Formula; Space group; Case; Theory; Remark; Result
Sn1 Ti8; I4/mmm, no. 139; neutral vacancy on the Ti sublattice (V(Ti)) (next to 1 Sn and 11 Ti), calculated in a cell of 27 atoms; BEEF-vdW; -; density of states within about 0.4 eV of the Fermi level 1.411 states/eV per atom
Au1 Co4 Zr1; F-43m, no. 216; -; GGA-PBEsol; -; "density of states within about 0.4 eV of the Fermi level 1.263 states/eV per atom; spin polarisation near the Fermi level -64.50 %; largest spin moment on one atom 1.338 μB"
C5 Ta4 V5 W1; P3m1, no. 156; -; GGA-PBEsol; -; "density of states within about 0.4 eV of the Fermi level 0.466 states/eV per atom; shear modulus (Hill average) 139.2 GPa; Young's modulus (Hill average) 353.0 GPa; elastic constant C11 492.7 GPa; elastic constant C12 142.3 GPa; elastic constant C13 129.4 GPa"
Mo6 Nb1 V1; P4/mmm, no. 123; Ti dopant on a Mo site (Ti(Mo)) (site 2 of 3), 1/24 substitution; OFR2; -; density of states within about 0.4 eV of the Fermi level 0.599 states/eV per atom
hcp Au; P63/mmc; Cu substituting for Au, 1 in 36; optB86b-vdW; doubtful; density of states within about 0.4 eV of the Fermi level 0.323 states/eV per atom
Mg6Sn5Bi; C2/m; neutral Mg vacancy (next to 2 Bi, 4 Mg and 6 Sn), 24-atom cell; GGA-PBEsol; -; density of states within about 0.4 eV of the Fermi level 0.415 states/eV per atom
In2 Ti1 Zn1; P4/mmm, no. 123; Cd dopant on a Zn site (Cd(Zn)), 1/8 substitution; HSE06 hybrid DFT; -; density of states within about 0.4 eV of the Fermi level 0.289 states/eV per atom
Al4 Mo1 Ni2 Ti1; Pmm2, no. 25; -; HSE06 hybrid DFT; -; density of states within about 0.4 eV of the Fermi level 0.433 states/eV per atom
Ga1 Rh2 Ta1; P4/mmm, no. 123; neutral vacancy on the Ga sublattice (V(Ga)), calculated in a cell of 32 atoms; r2SCAN+SOC; -; density of states within about 0.4 eV of the Fermi level 0.548 states/eV per atom
MnNb2S6; -; neutral S vacancy (site 1 of 3) in a sheet, 27-atom cell; r2SCAN meta-GGA; not the ground state; "density of states within about 0.4 eV of the Fermi level 0.261 states/eV per atom; spin polarisation near the Fermi level -2.95 %; net spin moment of the cell 8.995 μB; largest spin moment on one atom 3.521 μB"
Yb2CdS4; I41/amd; Bi substituting for Cd, 1 in 4; r2SCAN+SOC; doubtful; density of states within about 0.4 eV of the Fermi level 2.649 states/eV per atom
Ga1 Zn1 Zr4; I422, no. 97; Al dopant on a Ga site (Al(Ga)), 1/4 substitution; HSE06 hybrid DFT; -; density of states within about 0.4 eV of the Fermi level 0.660 states/eV per atom
Ge1 Hf1 Ru1; Cc, no. 9; Sn dopant on a Ge site (Sn(Ge)) (next to 3 Hf and 6 Ru), 1/12 substitution; r2SCAN meta-GGA; -; density of states within about 0.4 eV of the Fermi level 0.349 states/eV per atom
Cu2 O1 Ti3; P4132, no. 213; Ni dopant on a Cu site (Ni(Cu)), 1/8 substitution; GGA-PBEsol; -; density of states within about 0.4 eV of the Fermi level 0.930 states/eV per atom
TaWS4; Pmmn; neutral S vacancy (next to 2 Ta and 1 W), 24-atom cell; optB88-vdW; -; density of states within about 0.4 eV of the Fermi level 0.410 states/eV per atom
Pt3Cu5; R-3m; -; HSE12s; -; density of states within about 0.4 eV of the Fermi level 0.326 states/eV per atom
Al1 C1 Zr3; Cmcm, no. 63; Hf dopant on a Zr site (Hf(Zr)) (15-fold site), 1/18 substitution; HSE12s; -; density of states within about 0.4 eV of the Fermi level 0.516 states/eV per atom
Ba1 La2 Mg3; P4/mmm, no. 123; -; optB88-vdW; -; density of states within about 0.4 eV of the Fermi level 1.002 states/eV per atom
Ba3 Fe2 O9 Sc1; P-3m1, no. 164; neutral Sc-on-Ba antisite (Sc(Ba)) (site 2 of 2), calculated in a cell of 30 atoms; PBEsol+U; -; "density of states within about 0.4 eV of the Fermi level 0.393 states/eV per atom; spin polarisation near the Fermi level 30.13 %; net spin moment of the cell 15.33 μB; largest spin moment on one atom 4.231 μB"
Ti3InN; Cmmm; neutral In-on-Ti antisite (15-fold site), 30-atom cell; BEEF-vdW; -; density of states within about 0.4 eV of the Fermi level 0.690 states/eV per atom
Ba3 Cr1 N3; P63/m, no. 176; O dopant on a N site (O(N)), 1/12 substitution; WC; -; "density of states within about 0.4 eV of the Fermi level 0.250 states/eV per atom; spin polarisation near the Fermi level 10.85 %; net spin moment of the cell 0.943 μB; largest spin moment on one atom 0.874 μB"
SrCo3Ge2; P6/mmm; As substituting for Ge, 1 in 12; DFT-LDA; -; density of states within about 0.4 eV of the Fermi level 0.982 states/eV per atom
Ca3La5; P4/mmm; neutral La vacancy (site 1 of 3), 32-atom cell; r2SCAN meta-GGA; -; density of states within about 0.4 eV of the Fermi level 1.350 states/eV per atom
ordered In0.5Ga0.5Sb; C222, no. 21; -; r2SCAN meta-GGA; -; density of states within about 0.4 eV of the Fermi level 0.399 states/eV per atom